{"formula": "bixbyite In2O3", "sg": "Ia-3", "case": "molybdenum-silicon pair (Mo_In–Si_In), charge +2, spin 1, on the In site with 6 O at a mean 2.19 Å and the In site with 6 O at a mean 2.19 Å, about C1 symmetry, nucleus: In with 6 O at 2.13 to 2.29 Å, 3.34 Å from the atom with the most spin", "xc": "DD-PBE0 on HSE06 geometries", "indium-115 quadrupole coupling constant eQV_zz/h [MHz]": 114, "Voronoi atomic spin population ρ [electrons]": 0.010}